Calculated properties

Tm3YO6 (Ia-3); HSE06; calculated density: 8.08 g cm⁻³; ΔE vs. competing phases: 1 meV atom⁻¹
chalcopyrite AgAlSe2 (I-42d), carriers: both; HSE06 with spin-orbit coupling where it matters; electron effective mass m*: 0.18 m_e
ScSbSe3 (Pnma), carriers: electrons; HSE06; smallest vertical energy difference, up to 5 eV, between the electron band and the next band near the conduction band edge in HSE06: 0.18 eV; limited conduction-band DOS effective mass from HSE06: 0.71 m_e
MoS2 (P63/mmc); LDA; calculated density: 5.21 g cm⁻³; ΔE vs. competing phases: -287 meV atom⁻¹ [experimental value: density = 5.06 g/cm³ (molybdenite)]